Simulation summary

At the r2SCAN+rVV10 level, the reaction O-SiMe2(NMe2)* + H → O-SiMe2(NMeCH2)* + H2 (hydrogen abstraction by a radical; following O-H* + SiMe2(NMe2)2 → O-SiMe2(NMe2)* + HNMe2; the grafted Si is bonded to one O of the surface) on α-cristobalite SiO₂(101) with 4.9 single Si-OH groups per nm² (1.63 nm² cell) (remark: not checked against measurements) shows a forward reaction barrier from the adsorbed state of 0.06 eV, a ΔE_TS with reactants at infinite separation as reference of 0.01 eV, a backward barrier from the adsorbed products of 0.50 eV and an overall kinetic barrier for reaction and desorption (largest cumulative climb between any state and a later one) of 0.06 eV.
At the r2SCAN+rVV10 level, the reaction PH2C(CH3)3(g) → PHC(CH3)3* + H* (dissociative adsorption) at the two atoms of one dimer (bare Si and bare Si) on clean silicon (001) surface with a 2×1 reconstruction (2.36 nm² cell) (remark: this method missed its lab check on barriers) shows a forward reaction barrier from the adsorbed state of 0.79 eV, a ΔE_TS with reactants at infinite separation as reference of -1.02 eV and a reverse barrier height E_b,rev of 1.49 eV.